{"formula": "W (bcc) sigma-5 (210)[001] symmetric tilt boundary containing Mo", "case": "solute replacing W at 1.0 Å from the GB plane, coverage of 1 atom per 0.90 nm²", "xc": "r2SCAN meta-GGA", "remark": "this method missed its lab check", "segregation energy from a substitutional site in bulk W (negative if bound) [eV]": -0.12}
{"formula": "alpha-quartz SiO2", "sg": "P3221", "case": "C on O's site next to Mg on Si's site, charge +1, C1 symmetry", "xc": "RPBE at r2SCAN's lattice", "bond length C-O (the shortest at the defect, 72-site cell, one k-point) [Å]": 1.360}
{"formula": "β-Si3N4(0001) bearing 6.0 NH2 groups and 6.0 NH groups per nm²", "case": "reaction N-H* + SiMe3(NHSiMe3) → N-SiMe3* + SiMe3(NH2) (first ligand exchange), surface supercell of 1.50 nm²", "xc": "ωB97M-V//r2SCAN+rVV10 with a CCSD(T) cluster correction", "remark": "not checked against measurements", "adsorption energy before reaction (negative if bound) [eV]": -0.69, "reaction energy (from the separated reactants to the separated products) [eV]": -0.21, "reaction energy (from the separated reactants to the adsorbed products, before desorption) [eV]": -0.73, "desorption energy of the gaseous product [eV]": 0.52}
{"formula": "amorphous oxide with a metal composition of In:Ga:Zn = 1:1:4", "case": "O atom (bonded to 1 Ga and 2 Zn; to 1 Ga and 3 Zn without the defect; 3.32 Å from the defect) at an O vacancy holding one H (charge +1; as H on metal; the missing O was bonded to 1 In and 3 Zn; nearest metals Zn at 1.9 Å, Zn at 1.9 Å, Zn at 1.9 Å, In at 2.4 Å and Zn at 3.4 Å)", "xc": "r2SCAN meta-GGA", "remark": "not checked against measurements; a learned potential made the glass; without the cell's charged background, about 0.2 eV higher per unit of positive charge; with the core hole its sign may differ", "initial-state O 1s binding-energy shift (relative to its element's mean in the defect-free film) [eV]": -0.10, "initial-state O 1s binding-energy shift (relative to the same atom without the defect) [eV]": -0.30}
{"formula": "bare (-111) surface of monoclinic ZrO2", "case": "I atom (bonded to 2 Zr of the surface) of reacted SiH2I2 (split into H2ISi (on O and Zr) and I (on Zr)), adsorbate coverage of 0.75 per nm²", "xc": "HSE06 ΔSCF on r2SCAN+rVV10 geometries", "remark": "its lab check passed, but had no case like this; other products may be lower", "core-level I 3d5/2 binding energy (from the vacuum level of the adsorbate-free surface, calibrated to one measured line) [eV]": 624.02}
{"formula": "low-density amorphous InGaZnO4 (4.75 g/cm³)", "case": "Ga atom (bonded to 4 O at 1.82 to 1.89 Å), defect-free quenched configuration #8", "xc": "HSE06 on r2SCAN geometries", "remark": "such values missed their lab check; a learned potential made the glass", "quadrupole coupling C_Q of ⁷¹Ga [MHz]": -20.6}
{"formula": "θ-TaN", "sg": "P-6m2", "case": "Ga migration by the vacancy mechanism, path: the lowest for long-range travel within one plane, on Ta's site, paired with a vacancy of Ta", "xc": "r2SCAN meta-GGA", "remark": "a rival form or path lies close; not checked against measurements", "migration volume (positive if pressure raises the barrier) [Å³]": 4.1, "slope of the migration barrier with tensile biaxial strain in the (001) plane [meV/%]": -98, "slope of the migration barrier with tensile strain under uniaxial stress along [100] (minimum over orientations) [meV/%]": -57, "slope of the migration barrier with tensile strain under uniaxial stress along [100] (maximum over orientations) [meV/%]": 9}
{"formula": "hexagonal 2H-WS2 (P63/mmc) with W sites 4.17% occupied by Nb (7.7×10²⁰ dopants/cm³)", "case": "non-SOC calculation, bulk layered phase, ordered array of charge-neutral dopants, undoped lattice constants from r2SCAN+rVV10", "xc": "TASK on r2SCAN+rVV10 geometries", "remark": "not checked against measurements", "number of free holes per dopant": 1}
{"formula": "thermal ALD of Ru on Ru(0001) from RuCl4, then CH3CH2OH", "case": "doses: 10 Pa for 2 s then 100 Pa for 10 s, with 5 s purges", "xc": "a mean-field microkinetic model on r2SCAN+rVV10//rev-vdW-DF2 (worse than guessing on published processes)", "remark": "this model missed its lab check; the precursor may be bound too weakly, as this method favours another spin; unlimited, CVD-like growth from an endless supply of gas; the outcome rests on a by-product's vapour pressure, which is very unsure", "net Ru growth per cycle (400 °C) [atoms/nm²]": 2.3}
{"formula": "wurtzite CdS", "sg": "P6_3mc, hexagonal", "case": "interstitial Ru", "xc": "G0W0@r2SCAN + r2SCAN+rVV10 relaxation energies", "remark": "a lower state may be missing; less sure for a partly filled d or f shell; a charge may not be stable; an unsure finite-size correction; not converged with the cell's size; not checked against measurements", "transition level above valence band (+3/+2) [eV]": 0.22}
{"formula": "gaseous HfF4(NCMe)", "case": "name: (acetonitrile)tetrafluorohafnium", "xc": "ωB97M-V//ωB97X-D3(BJ)", "F 2p share of the orbital emptied by vertical ionization [%]": 66, "N 2p share of the orbital emptied by vertical ionization [%]": 16, "C 2p share of the orbital emptied by vertical ionization [%]": 13, "root-mean-square radius of the orbital emptied by vertical ionization [Å]": 2.5}
{"formula": "4H-SiC/SiO2 heterostructure formed on the polar faces (model no. 4)", "case": "C dangling bond (backed by three C, a C on a Si site of the top layer) (charge +1; 1.2 Å into the 4H-SiC from the interface at the Si face (0001) of 4H-SiC; nearest its centre are C at 0.0 Å, C at 1.5 Å and C at 1.5 Å) in a stack", "xc": "PBEsol on HSE06 geometries", "remark": "atoms' shifts narrowly missed their lab check; one small model of the interface", "initial-state Si 2p binding-energy shift caused by the defect (mean over 2 atoms 3.1 Å from the defect's centre) [eV]": 0.56, "initial-state C 1s binding-energy shift caused by the defect (mean over 3 atoms 3.6 Å from the defect's centre) [eV]": 0.42}
{"formula": "a single Ru adatom on one layer of pseudomorphic Al on Cu(111)", "xc": "r2SCAN+rVV10", "remark": "not checked against measurements; the adatom is metastable, as it's lower once it enters or rearranges the surface; it may sink or react before it hops; the adatom is partly embedded, or the surface buckles under it; the added element's arrangement is assumed", "barrier for exchange with a surface atom [eV]": 0.000}
{"formula": "PbAgLi2", "sg": "F-43m, cubic", "xc": "PBEsol + Boltzmann transport with electron-phonon scattering", "remark": "the same calculation in r2SCAN missed its lab check on Hall coefficients for a constant mean free path", "ordinary weak-field Hall coefficient at 295 K (negative if electron-like) [×10⁻¹⁰ m³/C]": 2.38, "phonon-limited Hall mobility at 295 K [cm²/(V s)]": 20}
{"formula": "w-GaN:Lu with Lu at 4.17% of cation sites", "case": "zero pressure, single Ga46Lu2N48 SQS realization, uniform (no nucleation or domain walls) switching through the layered hexagonal structure", "xc": "DFT-LDA", "remark": "the same calculation in r2SCAN+rVV10 missed its lab check; real films switch at far lower fields", "intrinsic coercive field from the path's steepest slope (forward) [MV/cm]": 39.1, "intrinsic coercive field from the path's steepest slope (backward) [MV/cm]": 39.1}
{"formula": "N2H4* → NH2NH* + H* on Ir(111)", "xc": "RPBE//rev-vdW-DF2", "activation barrier from the adsorbed reactant [eV]": 0.72, "energy of the transition state relative to the gas-phase reactant [eV]": -0.02}
{"formula": "In2O3(111) (bixbyite phase, fluorinated, 3.4 μ-F/nm²) + 2.3 adsorbed HF/nm²", "case": "cell area 1.78 nm²", "xc": "r2SCAN+rVV10", "remark": "a rebuilt layer, which a real surface needn't reach", "mean Bader charge (added F bonded to 1 In) [e]": -0.76, "mean F-In bond length (added F bonded to 1 In) [Å]": 2.014}
{"formula": "Ti in place of one Sc atom 2.6 Å below the Al/Sc-terminated Al3Sc(111) surface", "xc": "rev-vdW-DF2", "remark": "this method missed its lab check on pure metals", "substitution energy (Ti taken from solid Ti, Sc returned to solid Sc) [eV]": 0.28, "segregation energy (from the like site 4.9 Å deep, negative if this site is favored) [eV]": -0.05}
{"formula": "rupture of the Si–O bond of SiF3-OSi(OH)3 (a molecular model of SiO2) by F⁻-assisted water attack in aqueous medium", "case": "3 additional explicit water molecules, 1 M etchant, associative pathway, not the lowest path found", "xc": "LC-ωPBE-D3(BJ)/SMD//B3LYP-D4", "remark": "this method missed its lab check", "Gibbs energy barrier at 25 °C (largest rise from the reactants or any minimum reached first) [kJ/mol]": 72.6}
{"formula": "neutral Cl atom interacting with a neutral Sc atom in vacuum", "case": "lowest-lying state found, central collision (b = 0), energy in the centre-of-mass frame", "xc": "scalar-relativistic LDA", "remark": "not checked against measurements", "distance of closest approach (at 1 eV) [Å]": 1.604, "distance of closest approach (at 3 eV) [Å]": 1.550, "distance of closest approach (at 10 eV) [Å]": 1.418, "distance of closest approach (at 30 eV) [Å]": 1.216, "distance of closest approach (at 100 eV) [Å]": 0.937, "distance of closest approach (at 300 eV) [Å]": 0.707}
{"formula": "reactant-complex minimum on the gas-phase potential energy surface for SiCl3(CH2CH2CH3) + SiF(OH)(OSiH3)2 → SiCl2(CH2CH2CH3)(OSiF(OSiH3)2) + HCl", "case": "singlet; second reactant: a molecular model of a silanol beside a fluoride; surface modeled: silica", "xc": "PBE0-D3(BJ)//ωB97X-D3(BJ)", "remark": "not checked against measurements", "enthalpy at 298 K relative to the separated reactants [kJ/mol]": -26.4}
{"formula": "amorphous SiN:H containing 20 at.% hydrogen (modeled as Si44N62H26)", "case": "reaction Si-N + HF → Si-F + H-N of one molecule with one Si-N bond, in the pre-reaction complex at one representative 1.76 Å Si–N bond, attacked Si coordinated by 4 N, leaving N by 3 Si at 120° and 122° to that bond", "xc": "r2SCAN+rVV10", "remark": "the glass is a bond-switching model", "distance from the attacked Si to the leaving N [Å]": 1.76, "distance from the attacked Si to the molecule's F [Å]": 4.78, "distance from the molecule's F to the transferred H [Å]": 1.01, "distance from the leaving N to the transferred H [Å]": 2.99}
{"formula": "Ga-Zn-O in the amorphous phase (Ga:Zn at. ratio 1:1)", "case": "O atom (bonded to 2 Ga and 1 Zn at 1.84 to 1.95 Å) (the lower in coupling of 2 such), defect-free quenched configuration #2", "xc": "LAK on r2SCAN geometries", "remark": "such values missed their lab check; a learned potential made the glass", "quadrupole coupling C_Q of ¹⁷O [MHz]": 4.60}
{"formula": "the reaction cyclo[CH(SiCl3)CHCHCHCH]* → cyclo[CH(SiCl2)CHCHCHCH]* + Cl* on Si-terminated IrSi(011) (axes b < a < c)", "xc": "r2SCAN+rVV10//rev-vdW-DF2", "remark": "not checked against measurements", "reaction energy (each species adsorbed separately) [eV]": -1.88}
{"formula": "thermal atomic layer deposition of Mo on Mo(111) from MoOCl4 and H2O, with MoOCl4 dosed first", "case": "doses: 10 Pa for 2 s then 100 Pa for 10 s, with 5 s purges", "xc": "a mean-field microkinetic model on rev-vdW-DF2 (worse than guessing on published processes)", "remark": "this model missed its lab check; saturation is unsure, as dense layers rebuild the surface; no growth of Mo, with solid MoCl2 favoured; that may be false, as this functional puts deposition too far uphill", "net Mo growth per cycle (100 °C) [atoms/nm²]": 0.00}
{"formula": "gas-phase reaction WO2Et2 → WO2Et + Et", "xc": "a collision-limit estimate on ωB97M(2)//PBE0-D3(BJ)", "remark": "not checked against measurements", "log10 of an upper bound on the high-pressure rate constant in s⁻¹ (200 °C)": -15.4, "log10 of an upper bound on the high-pressure rate constant in s⁻¹ (300 °C)": -9.3, "log10 of an upper bound on the high-pressure rate constant in s⁻¹ (400 °C)": -5.0}
{"formula": "amorphous oxide with a metal composition of In:Ga:Zn = 3:2:1", "case": "O atom (bonded to 1 In, 2 Ga and 1 Zn; 2.50 Å from the defect) at an O vacancy holding two H (charge 0; as two H on metals; the missing O was bonded to 2 In and 1 Zn; nearest metals In at 2.0 Å, Zn at 2.3 Å, In at 2.4 Å, Ga at 2.8 Å and Ga at 3.4 Å)", "xc": "LAK on r2SCAN geometries", "remark": "such values missed their lab check; a learned potential made the glass", "quadrupole coupling C_Q of ¹⁷O [MHz]": -2.87}
{"formula": "Ge-Si bond oxidation by CH3CO3H(aq) (SiGe under native oxide, cluster model Ge(OSiH3)(SiH3)2-SiH3)", "case": "3 more waters included explicitly, 1 mol dm⁻³ etchant, oxidation proceeds stepwise", "xc": "ωB97M-V/SMD//B3LYP-D4", "remark": "this method missed its lab check; the change with temperature is unreliable; ωB97M-V's barriers for Ge and SiGe are far above those from measured etch rates", "Gibbs energy barrier at 80 °C (largest rise from the reactants or any minimum reached first) [kJ/mol]": 95.6, "log10 of the Eyring rate per bond in s⁻¹ (80 °C, 1 mol/L of etchant)": -1.3}
{"formula": "polar orthorhombic Hf0.5Zr0.5O2 (space group 29) with cation-site Ba at 3.12% and compensating O vacancies on 1.56% of the O sublattice", "case": "(111) film with εxx = εyy = 0% in the film plane, one quasirandom Zr16Hf15BaO63 supercell, monodomain, index 1 for the long axis, index 3 for the polarization direction relative to fluorite", "xc": "GGA-PBEsol", "remark": "not checked against measurements", "elastic constant C11 [GPa]": 358, "elastic constant C22 [GPa]": 352, "elastic constant C33 [GPa]": 353, "elastic constant C23 [GPa]": 117, "elastic constant C13 [GPa]": 110, "elastic constant C12 [GPa]": 137}
{"formula": "the gas-phase reaction Cr(Me-amd)3 → Cr(Me-amd)2 + Me-amd", "case": "Me-amd: N,N'-dimethylacetamidinato", "xc": "a collision-limit estimate on ωB97M(2)//PBE0-D3(BJ)", "remark": "not checked against measurements", "log10 of an upper bound on the high-pressure rate constant in s⁻¹ (200 °C)": -13.4, "log10 of an upper bound on the high-pressure rate constant in s⁻¹ (300 °C)": -7.7, "log10 of an upper bound on the high-pressure rate constant in s⁻¹ (400 °C)": -3.6}
{"formula": "vacancy-compensated Ni-doped HfO2 (monoclinic, P21/c) with 3.12% Ni on cation sites and 1.56% vacancies on O sites", "case": "zero external stress, random alloy modelled by one Hf31NiO63 SQS", "xc": "r2SCAN+rVV10", "mean static permittivity (at fixed strain)": 17.3, "lowest principal static permittivity (at fixed strain)": 14.1, "middle principal static permittivity (at fixed strain)": 18.5, "highest principal static permittivity (at fixed strain)": 19.2}
{"formula": "O-covered TiN(111) (1 ML O in the sites the next N layer would occupy), 1/3 of the O carrying H", "case": "HfI4 adsorbed, cell footprint 0.93 nm², gas pressure set to 10 Pa", "xc": "transition-state theory on r2SCAN+rVV10", "remark": "not checked against measurements", "log10 of the equilibrium fractional coverage by the intact molecule, ignoring reactions (250 °C)": -1.4}